Q: What does PET-OMat-S (machine-learned potential) give for Nb replacing Zr in Hf$_2$ZrIrAu$_2$Al$_3$ (space group Amm2) (1 in every 4 substituted)?
A: The substitution energy is 1.15 eV.

Q: What does SOGGA give for P replacing Ge in Cu$_2$ZnGeTe$_4$ (space group I-42m) (1 in every 4 substituted) (remark: doubtful)?
A: The substitution energy is 1.07 eV.

Q: What does MACE-MPA-0 (machine-learned potential) give for B replacing C (site 2 of 2) in TiMoC (space group R3m) (1 in every 8 substituted)?
A: The substitution energy is 0.66 eV.

Q: What does r2SCAN+D3(BJ) give for Se replacing O in Zn$_2$BiSbO$_6$ (space group R-3) (1 in every 18 substituted) (remark: doubtful: it includes the strain energy of another functional's geometry)?
A: The substitution energy is 2.64 eV.